First-principles data

Mn2C [I4/mcm] by DFT (r2SCAN) => magnetization M 1.70 μB per atom
NiGaO₃ [P6₃/mmc], +1% biaxial strain in the (11-20) plane by DFT (LDA) => magnetization M 0.20 μB per atom
Sr₂ScRuO₆ [Fm-3m] by hybrid DFT (HSE06) (remark: not the ground state) => magnetization M 0.30 μB per atom
BaMn₂SbAs [I4mm] by DFT (LDA) (remark: not the ground state) => magnetization M 0.74 μB per atom
Ti₂VCN₂ [Cm] by DFT (LDA) => magnetization M 0.00 μB per atom
LiFeHf2O6 [R3] by DFT (r2SCAN) => magnetization M 0.50 μB per atom
HfCo₂Cu [P4/mmm] by hybrid DFT (HSE06) => magnetization M 0.23 μB per atom
LaMoO₄ [C2/c] by PBEsol+U => magnetization M 0.17 μB per atom